pseudomorphic Co/Mo(110) by RPBE (remark: the same calculation in r2SCAN+rVV10 missed its lab check on wetting; a layer relaxed to another structure in this method) → energy per atom to bury the first monolayer beneath the top substrate layer 0.52 eV